Computed values

Task: estimate the DD-RSH-CAM, as a correction to r2SCAN+rVV10 result for a rhombohedral InSbO3(0001) slab (R-3, No. 148).
Answer: EA (DD-RSH-CAM) 2.88 eV and DD-RSH-CAM ionization potential of the most stable surface 4.75 eV

Task: estimate the DD-RSH-CAM, as a correction to r2SCAN result for a tetragonal BeCdGe2P4(100) slab (I-4, No. 82).
Answer: EA (DD-RSH-CAM) 3.75 eV and DD-RSH-CAM ionization potential of the most stable surface 5.49 eV

As measured, AlN (P63mc) has an electron affinity of 1.9 eV and an ionisation energy of 9.5 eV (air-exposed epitaxial film, unchanged after sputter and anneal, synchrotron ARUPS).
Task: estimate the DD-RSH-CAM, as a correction to r2SCAN result for the (10-10) surface of wurtzite AlN (P63mc).
Answer: EA (DD-RSH-CAM) 0.75 eV and DD-RSH-CAM ionization potential of the most stable surface 7.23 eV

Task: estimate the DD-RSH-CAM, as a correction to r2SCAN+rVV10 result for a monoclinic GaAl2N3(101) slab (Cm, No. 8).
Answer: EA (DD-RSH-CAM) 1.59 eV and DD-RSH-CAM ionization potential of the most stable surface 7.05 eV